Calculated properties

Q: What does HSE06 hybrid DFT give for Al₆Si₅ (R3̄c, rhombohedral) (+1% uniaxial deformation along [0001])?
A: The calculated band gap is 0.95 eV.

Task: estimate the HSE06+D3(BJ) result for Ta₃ReS₆Se₂ (Imm2, orthorhombic) ((010)-plane biaxial strain: -1.5%).
Answer: calculated band gap 0.00 eV